Q: What does MACE-MPA-0 (machine-learned potential) give for Nb2CrRu (P4/mmm)?
A: The G_H is 73.32 GPa, the Hill Young's modulus E_H is 200.2 GPa, the elastic stiffness constant C11 is 397.5 GPa, the elastic stiffness constant C12 is 165.7 GPa, the elastic stiffness constant C13 is 176.7 GPa and the elastic stiffness constant C33 is 393.9 GPa.

Q: What does MACE-MPA-0 (machine-learned potential) give for PdPt3Se8 (R-3)?
A: The G_H is 29.14 GPa, the Hill Young's modulus E_H is 78.77 GPa, the elastic stiffness constant C11 is 123.5 GPa, the elastic stiffness constant C12 is 69.47 GPa, the elastic stiffness constant C13 is 70.24 GPa and the elastic stiffness constant C33 is 128.6 GPa.